Calculated properties

Hf5Te4(210) surface (I4/m) | r²SCAN | surface energy σ: 0.69 J/m²
ScAl3O6(01-15) surface (R3) | r²SCAN | surface energy σ: 1.88 J/m²
Ge4Se3 (P-31m), (10-10) surface | r²SCAN | surface energy σ: 0.51 J/m²
Tl2PdAs2Se5(100) surface (C2/c) | r2SCAN+rVV10 | surface energy σ: 0.21 J/m²
LiYAlB6 (Pmma), (012) surface | r²SCAN | surface energy σ: 1.78 J/m²
RhTiSbO6 (P42nm), (110) surface | r²SCAN | surface energy σ: 1.21 J/m²
ZnB2Se4(100) surface (I-4) | r²SCAN | surface energy σ: 0.51 J/m²
Ca2Ta2O6F(331) surface (Fd-3m) | r2SCAN+rVV10 | surface energy σ: 0.97 J/m²